First-principles data

RbAgCeF6 [P312] / r2SCAN shifted to the HSE06 gap / onset of direct absorption at 1 per μm: 3.25 eV / calculated onset above band gap: 0.21 eV / onset of direct absorption at 10 per μm: 3.28 eV / direct absorption at 589 nm: 0.00 per μm / efficiency of an ideal solar cell 0.5 μm thick by direct absorption: 1.7 %
Sr2SiS4 [P21/m] / r2SCAN shifted to the HSE06 gap / onset of direct absorption at 1 per μm: 4.49 eV / calculated onset above band gap: 0.53 eV / onset of direct absorption at 10 per μm: 4.96 eV / direct absorption at 589 nm: 0.00 per μm / efficiency of an ideal solar cell 0.5 μm thick by direct absorption: 0.0 %